Simulation summary

When Ga1 Pt1 Ti1 [P63/mmc] is calculated with r2SCAN+rVV10, the field gradient Vzz at Ga is 9.43 10²¹ V/m², the asymmetry η of the gradient at Ga is 0.00, the quadrupole resonance frequency of ⁶⁹Ga is 19.49 MHz and the quadrupole coupling of ⁶⁹Ga is 38.98 MHz.
We ran r2SCAN+rVV10 on Ga2 H2 Sr1 [P-3m1] and found that its field gradient Vzz at Ga is 4.79 10²¹ V/m², its asymmetry η of the gradient at Ga is 0.00, its quadrupole resonance frequency of ⁶⁹Ga is 9.90 MHz and its quadrupole coupling of ⁶⁹Ga is 19.79 MHz.